DFT results

## BiAsSe$_2$Te (P2$_1$/m, #11), at a pressure of 3 GPa
r2SCAN+D3(BJ) results
theoretical VBM–CBM gap: 0.27 eV

## Ba$_2$ZnO$_2$I$_2$ (C2/m, #12)
DD-PBE0 results
theoretical VBM–CBM gap: 5.24 eV

## SbSO (I4/mmm), +2% uniaxial strain along [110], other dimensions held
LDA results
theoretical VBM–CBM gap: 0.00 eV

## CaLaAuCu (Amm2, #38), lattice parameters set to CaLaPdCu values
HSE06 results
theoretical VBM–CBM gap: 0.00 eV

## Y$_4$Ru$_3$In (P4/mmm, #123)
HSE06 results
theoretical VBM–CBM gap: 0.00 eV

## RuCoNiAl$_3$ (P4mm, #99), +2% biaxial strain in (001), no Poisson relaxation
HSE06 results
theoretical VBM–CBM gap: 0.00 eV

## MnCu (P4/mmm, #123), lattice parameters set to MnPd values
WC results
theoretical VBM–CBM gap: 0.00 eV

## Ti3Se4Te2 (P3m1)
r2SCAN+rVV10 results
theoretical VBM–CBM gap: 0.00 eV

## In$_2$AlP$_2$As (I$\bar{4}$m2, #119), at a pressure of 1 GPa
SCAN results
theoretical VBM–CBM gap: 1.33 eV

## V2Zn5Fe (C222), on the lattice of V2AlZn5
r2SCAN results
theoretical VBM–CBM gap: 0.00 eV

## CaNb$_2$Ir$_2$ (I4/mmm, #139)
LDA results
theoretical VBM–CBM gap: 0.00 eV

## Li$_5$HF$_4$ (R$\bar{3}$m, #166), +3% isotropic strain within the (0001) plane
PBEsol results
theoretical VBM–CBM gap: 5.03 eV

## TiSi$_3$C$_4$ (P3m1, #156)
HSE06 results
theoretical VBM–CBM gap: 1.68 eV

## V5Cr3 (R32)
HISS results
remark: doubtful: it relaxed to a cell whose proportions differ from the given one's by over 8%
theoretical VBM–CBM gap: 0.00 eV

## B$_2$NP (I$\bar{4}$2d, #122), at a pressure of 3 GPa
HSE06 results
theoretical VBM–CBM gap: 3.43 eV

## Ti$_3$RuAg$_4$ (P4/mmm, #123)
OFR2 results
theoretical VBM–CBM gap: 0.00 eV